CS$_2$ (Pbcn, #60), at 6 GPa by r2SCAN+D3(BJ) → harmonic mean of the directional hole effective masses 0.630 m0
MgCu2In2S5 (Cc) by MS1 → calculated band gap E$_g$ 0.5 eV
VRh (Pmma, #51) by PET-OMat-S (machine-learned potential) → ΔH$_f$ -0.3 eV atom⁻¹
C$_8$H$_2$F$_4$O$_4$ (C2/m, #12), at 4.5 GPa by rVV10 → harmonic mean of the directional hole effective masses 3.780 m0
MnGa$_6$ (Cmcm, #63) by DFT-PBEsol (remark: doubtful) → density 7.338 g/cm3, lattice parameter b 6.464 Å
RuSnSr$_2$O$_6$ (C2/m, #12) by DFT-r2SCAN → near-E$_F$ spin polarization -100 %, maximum local spin moment 1.450 μ_B
Nb2O5 (P-1), at 12 GPa by DFT (LDA) → effective mass of electrons 1.36 m0 [expt.: Nb2O5 (α): electron mass 4 m_e (oxygen-deficient, n-type, Seebeck effect)]
InMnVCl$_6$ (P312, #149) by optB86b-vdW → DOS near E$_F$ (about ±0.2 eV) 0.660 states/eV per atom, near-E$_F$ spin polarization 100 %, maximum local spin moment 4.332 μ_B
TaMnSe$_5$ (P2$_1$/m, #11), spins alternating (010) planes by PBEsol+SOC (remark: doubtful: it includes the strain energy of another functional's geometry) → ΔE vs. FM start -17.44 meV per Mn atom
CsPbCoH$_6$ (Cm, #8) by MGGAC (remark: doubtful) → harmonic mean of the directional hole effective masses 2.798 m0
ordered Sn$_{0.1}$Ge$_{0.1}$Si$_{0.8}$ (Imm2, #44), +2% uniaxial strain along [001], other dimensions held by DFT-HSE06 → calculated minimum direct energy gap 0.926 eV, strain energy 4.017 meV/atom, σ (uniaxial, tension positive) 2.987 GPa
Mn$_3$TeO$_8$ (P2, #3) by DFT-PBEsol → maximum local spin moment 2.894 μ_B
MnRh$_2$Cd$_4$ (P4/mmm, #123) by DFT-r2SCAN → compression modulus 103 GPa
zinc-blende MgSe (F-43m, #216), +2.25% shear strain between [001] and [110] by WC → harmonic mean of the directional hole effective masses 0.523 m0
YGaN$_2$ (P3m1, #156), at 3 GPa by DFT-PBEsol → volume 14 Å³/atom
PbSrTi$_2$O$_6$ (P4/mmm, #123), at 4 GPa by optB88-vdW → effective mass of electrons 0.61 m0
FePt$_3$Ni$_{12}$ (P4/mmm, #123) by v2-sregTM → DOS near E$_F$ (about ±0.4 eV) 1.120 states/eV per atom, near-E$_F$ spin polarization -59.21 %, maximum local spin moment 2.920 μ_B
CuAgSiSSe$_2$ (P2$_1$, #4) by DFT-PBEsol → strong optical absorption onset E$_{onset}$ at 10 μm⁻¹ 1.731 eV, spectral reflectance at 589 nm 33.01 %, index of refraction n for 589 nm light 3.427, Im(ñ) at 589 nm 0.931, index of refraction n for 193 nm light 2.059, Im(ñ) at 193 nm 1.736
Ag$_2$HfSe$_3$ (C2/m, #12), at 2 GPa by DFT-PBEsol (remark: doubtful) → effective mass of electrons 1.78 m0
MgSnSeTe (P6$_3$mc, #186) by r2SCAN+rVV10 → volume 31 Å³/atom
YbSbO4 (I41/amd) by DFT-PBEsol → stiffness matrix element C13 99.96 GPa, stiffness matrix element C33 310.3 GPa, stiffness matrix element C44 57.24 GPa, Poisson's ratio (Voigt–Reuss–Hill average) 0.348, speed of sound (longitudinal, polycrystalline) 5.405 km s⁻¹, transverse acoustic velocity v$_T$ in polycrystalline form 2.609 km s⁻¹
TaPt$_4$Ni$_4$ (I4/mmm, #139) by DFT-PBEsol → magnetization M 0.1 μB/atom
PbSnS$_2$ (Amm2, #38), +1% biaxial strain in the (001) plane, other dimensions held by DFT-HSE06 → calculated minimum direct energy gap 1.360 eV
Cu2Sb-type MnAlGe, +1% uniaxial strain along [100], other dimensions held by PBEsol+DMFT → long-time d-shell moment in the paramagnet (maximum over sites) 1.825 μ_B, largest instantaneous d-shell magnetic moment 2.505 μ_B
ordered NaGaSe$_{0.5}$Te$_{1.5}$ (Fmm2, #42), +2.4% biaxial strain in the (010) plane, other dimensions held by DFT-PBEsol → calculated minimum direct energy gap 0.576 eV
ScAuGa (P-6m2, #187) by DFT-PBEsol → ΔH$_f$ -0.8 eV atom⁻¹
Hf$_6$ZnBi$_2$ (P-62m, #189) by HSEsol → DOS near E$_F$ (about ±0.2 eV) 0.327 states/eV per atom
TiPt$_7$ (I4/mmm, #139), +0.5% biaxial strain in the (001) plane by GFN1-xTB (tight binding) → volume 17 Å³/atom
La4AlGa3O12 (P-1) by DFT-HSE06 → volume 12 Å³/atom
Ag2TcFCl5 (I4mm) by DFT-PBEsol → lowest Γ-point phonon frequency excluding acoustic modes (imaginary reported as negative) -135.7 1/cm
HfZr$_2$Pd$_4$Ge$_2$Si$_2$ (Immm, #71) by DFT (LDA) (remark: doubtful: it includes the strain energy of another functional's geometry) → ΔH$_f$ -0.9 eV atom⁻¹
CaSb$_2$RuO$_6$ (R3, #146), -1.5% uniaxial strain along [0001] by SevenNet-0 (machine-learned potential) → strain energy 0.372 meV/atom, σ (uniaxial, tension positive) -0.544 GPa